* wurtzite silicon carbide, from an initial WZ structure: r2SCAN+D3(BJ) (remark: doubtful: it includes the strain energy of another functional's geometry) ΔEf -0.38 eV per atom; vs measured: SiC (phase not stated): formation enthalpy = -65.3 kJ/mol, or -0.338 eV/atom (298 K, marked uncertain)
* KScCuO₃ (space group Imm2): DFT (LDA) (remark: doubtful: it includes the strain energy of another functional's geometry) ΔEf -2.11 eV per atom
* K₂Ca₂AsBi (space group P4mm): DFT (LDA) ΔEf -0.83 eV per atom
* Hg₂SnSe₂Te (space group Imm2): DFT-PBE (remark: doubtful: it includes the strain energy of another functional's geometry) ΔEf -0.18 eV per atom
* LiScS₂ (space group R3̄m): DFT-PBEsol ΔEf -1.83 eV per atom
* MoSiC₂ (space group P3m1): DFT-PBEsol (remark: doubtful: it includes the strain energy of another functional's geometry) ΔEf 0.18 eV per atom
* LuGaGe (space group P6̄m2): MACE-MPA-0 (machine-learned potential) ΔEf -0.48 eV per atom
* Sb₄SeTe₅ (space group Cm): r2SCAN+D3(BJ) ΔEf -0.12 eV per atom
* NbWS₂Se₂ (space group P3m1): r2SCAN+rVV10 (remark: doubtful: it includes the strain energy of another functional's geometry) ΔEf -0.91 eV per atom
* HfTi₄Nb₂N₇ (space group R3m): DFT-PBEsol (remark: doubtful: it includes the strain energy of another functional's geometry) ΔEf -1.69 eV per atom
* La2TiFeO6 (space group P4/mmm): DFT-r2SCAN (remark: doubtful: it includes the strain energy of another functional's geometry) ΔEf -3.17 eV per atom
* Ta₄C₃ (space group R3m): WC (remark: doubtful: it includes the strain energy of another functional's geometry) ΔEf -0.65 eV per atom
* Pb₂BiTaO₆ (space group Amm2): r2SCAN+rVV10 ΔEf -1.86 eV per atom
* GaAlPBi (space group P1): MS2 (remark: doubtful: it includes the strain energy of another functional's geometry) ΔEf -0.14 eV per atom
* ReSTe (space group R3m): PBE+D3(BJ) ΔEf -0.10 eV per atom
* SrPbZrTiO₆ (space group Pmm2): MACE-MPA-0 (machine-learned potential) ΔEf -2.93 eV per atom
* Sn2Pt2S7Se (space group Cm): DFT-PBE ΔEf -0.38 eV per atom
* Mo₄SSeTe₆ (space group P3m1): rev-vdW-DF2 ΔEf -0.34 eV per atom
* cadmium silicon phosphide (space group R3m): PET-MAD-S 1.6 (machine-learned potential) ΔEf -0.06 eV per atom; vs measured: CdSiP2 (I-42d): formation enthalpy = -108.8 kJ/mol, or -0.2819 eV/atom
* CdSnO₂ (space group P4mm): MACE-MPA-0 (machine-learned potential) (remark: doubtful: it includes the strain energy of another functional's geometry) ΔEf -1.11 eV per atom
* AgAuCo₂In₈ (space group P422): DFT-PBE (remark: doubtful: it includes the strain energy of another functional's geometry) ΔEf 0.08 eV per atom
* CaCdLi10 (space group P6/mmm): DFT (LDA) ΔEf 0.06 eV per atom
* EuRh₆Ge₄ (space group P6̄m2): PBE+U ΔEf -0.65 eV per atom
* KLaHf₂O₆ (space group Amm2): DFT-PBE ΔEf -3.33 eV per atom